Task: estimate the r²SCAN result for an O atom (of a hydroxyl; neighbours Zn at 2.08 Å (which has 5 O), In at 2.16 Å (6 O); H at 0.976 Å; 0.98 Å from the defect) at interstitial H (charge +1; as a hydroxyl; nearest metals In at 2.4 Å, In at 2.4 Å, Ga at 2.4 Å, Zn at 2.6 Å and Zn at 3.2 Å) in amorphous indium gallium zinc oxide with an atomic ratio of In:Ga:Zn = 3:1:2 (remark: such values missed their lab check; a learned potential made the glass; the sign means little, as η is near 1).
Answer: ¹⁷O quadrupolar coupling constant C_Q 5.92 MHz and quadrupole asymmetry parameter η 0.96

Task: estimate the HSE06 on r2SCAN geometries result for an O atom (bonded to 1 In and 2 Ga; to 1 In and 3 Ga without the defect; 3.32 Å from the defect) at an O vacancy (charge +2; the missing O was bonded to 3 Ga; nearest metals Ga at 2.1 Å, Ga at 2.3 Å, Ga at 2.7 Å, Ga at 2.7 Å and Ga at 3.8 Å) in amorphous In-Ga oxide (In:Ga = 1:5) (remark: such values missed their lab check; a learned potential made the glass).
Answer: ¹⁷O quadrupolar coupling constant C_Q 4.12 MHz

Task: estimate the HSE06 on r2SCAN geometries result for an O atom (bonded to 3 In and 1 Zn; 3.31 Å from the defect) at interstitial H (charge -1; as a hydroxyl; nearest metals Zn at 2.4 Å, In at 2.6 Å, In at 2.6 Å, In at 2.7 Å and In at 2.9 Å) in amorphous In-Zn-O with In:Zn = 5:1 (remark: such values missed their lab check; a learned potential made the glass; metals trap two of the electrons, and in HSE06 such forms are almost never as stable as charge +1; includes a lasting rearrangement of the glass).
Answer: ¹⁷O quadrupolar coupling constant C_Q 3.39 MHz

Q: What does LAK on r2SCAN geometries give for an O atom (bonded to 2 Ga and 1 Zn; to 3 Ga without the defect; 2.54 Å from the defect) at an O vacancy (charge 0; the missing O was bonded to 2 In, 1 Ga and 1 Zn; nearest metals Zn at 1.4 Å, In at 1.8 Å, In at 2.3 Å, Ga at 2.7 Å and Ga at 3.8 Å) in amorphous indium gallium zinc oxide with an atomic ratio of In:Ga:Zn = 2:3:1 (remark: such values missed their lab check; a learned potential made the glass; the sign means little, as η is near 1)?
A: The ¹⁷O quadrupolar coupling constant C_Q is -3.31 MHz.

Task: estimate the HSE06 on r2SCAN geometries result for an O atom (bonded to 3 Ga; 1.90 Å from the defect) at an O vacancy (charge +2; the missing O was bonded to 3 Ga; nearest metals Ga at 1.5 Å, Ga at 2.0 Å, Ga at 2.8 Å, Ga at 3.0 Å and Ga at 3.4 Å) in amorphous Ga-Zn-O with Ga:Zn = 5:1 (remark: such values missed their lab check; a learned potential made the glass).
Answer: ¹⁷O quadrupolar coupling constant C_Q 4.60 MHz

Q: What does LAK on r2SCAN geometries give for an O atom (bonded to 3 Ga; 2.21 Å from the defect) at an O vacancy holding one H (charge +1; as H on metal; the missing O was bonded to 2 Ga and 1 Zn; nearest metals Ga at 1.5 Å, Ga at 2.1 Å, Zn at 2.3 Å, Ga at 3.3 Å and Ga at 3.4 Å) in amorphous Ga-Zn oxide (Ga:Zn = 1:1) (remark: such values missed their lab check; a learned potential made the glass)?
A: The ¹⁷O quadrupolar coupling constant C_Q is 6.10 MHz.

Q: What does r²SCAN give for an O atom (bonded to 2 In, 1 Ga and 1 Zn; 2.72 Å from the defect) at interstitial H (charge -1; as H on metal; nearest metals In at 1.9 Å, In at 2.1 Å, Ga at 2.8 Å, In at 3.0 Å and Ga at 3.0 Å) in amorphous indium gallium zinc oxide with an atomic ratio of In:Ga:Zn = 1:4:1 (remark: such values missed their lab check; a learned potential made the glass; usually not the lowest form at this charge; the sign means little, as η is near 1)?
A: The ¹⁷O quadrupolar coupling constant C_Q is -2.54 MHz and the quadrupole asymmetry parameter η is 0.97.

Task: estimate the LAK on r2SCAN geometries result for an O atom (bonded to 1 Ga and 2 Zn; 2.85 Å from the defect) at interstitial H (charge -1; as H on metal; nearest metals Ga at 1.6 Å, Ga at 2.4 Å, Zn at 3.0 Å, Zn at 3.2 Å and Zn at 3.3 Å) in amorphous Ga-Zn-O with Ga:Zn = 1:2 (remark: such values missed their lab check; a learned potential made the glass; usually not the lowest form at this charge; includes a lasting rearrangement of the glass; the sign means little, as η is near 1).
Answer: ¹⁷O quadrupolar coupling constant C_Q -4.55 MHz

Q: What does HSE06 on r2SCAN geometries give for an O atom (bonded to 2 In and 1 Zn; 3.63 Å from the defect) at an O vacancy holding one H (charge +1; as H on metal; the missing O was bonded to 3 In; nearest metals In at 1.9 Å, In at 2.3 Å, In at 2.6 Å, Zn at 3.3 Å and Zn at 3.3 Å) in amorphous In-Zn-O with In:Zn = 1:1 (remark: such values missed their lab check; a learned potential made the glass; includes a lasting rearrangement of the glass)?
A: The ¹⁷O quadrupolar coupling constant C_Q is 3.73 MHz.

Task: estimate the r²SCAN result for an O atom (bonded to 3 In; 3.19 Å from the defect) at an O vacancy with one H 2.6 Å away (charge -1; as H on metal; the missing O was bonded to 2 In and 1 Ga; the metals nearest to the vacant site are Ga at 1.6 Å, In at 1.9 Å, In at 2.0 Å, Ga at 3.6 Å and In at 3.7 Å) in amorphous In-Ga oxide (In:Ga = 1:1) (remark: such values missed their lab check; a learned potential made the glass; metals trap two of the electrons, and in HSE06 such forms are almost never as stable as charge +1).
Answer: ¹⁷O quadrupolar coupling constant C_Q 6.10 MHz and quadrupole asymmetry parameter η 0.46

Q: What does LAK on r2SCAN geometries give for an O atom (bonded to 2 In and 2 Zn; 3.28 Å from the defect) at an O vacancy with one H 2.1 Å away (charge -1; as H on metal; the missing O was bonded to 2 In and 2 Zn; the metals nearest to the vacant site are Zn at 1.7 Å, In at 2.0 Å, Zn at 2.3 Å, In at 2.6 Å and Zn at 2.6 Å) in amorphous In-Zn oxide (In:Zn = 1:3) (remark: such values missed their lab check; a learned potential made the glass; it may ionize in a larger cell; metals trap two of the electrons, and in HSE06 such forms are almost never as stable as charge +1)?
A: The ¹⁷O quadrupolar coupling constant C_Q is 2.85 MHz.

Q: What does r²SCAN give for an O atom (neighbours In at 2.14 Å (which has 5 O), In at 2.16 Å (5 O), In at 2.21 Å (5 O), In at 2.23 Å (6 O); 2.68 Å from the defect) at an O vacancy holding one H (charge +1; as H on metal; the missing O was bonded to 4 In; nearest metals In at 2.1 Å, In at 2.2 Å, In at 2.3 Å, In at 2.8 Å and In at 3.8 Å) in amorphous indium gallium zinc oxide with an atomic ratio of In:Ga:Zn = 4:1:1 (remark: such values missed their lab check; a learned potential made the glass)?
A: The ¹⁷O quadrupolar coupling constant C_Q is -2.54 MHz and the quadrupole asymmetry parameter η is 0.52.